DFT results

Calculations on an O vacancy near the interface of amorphous Al2O3 on β-Ga2O3(-201) (1.9 Å into the amorphous Al2O3 from interface 2, at a site bonded to 3 Al) with DFT (r2SCAN) (remark: one site in one model; shallow levels aren't counted; a lower structure may be missing) yield a stable charge across the gap of β-Ga2O3 of 2 e.